First-principles data

Zr4CuGe [I422, no. 97] | r2SCAN meta-GGA | net magnetic moment: 0.00 μB/atom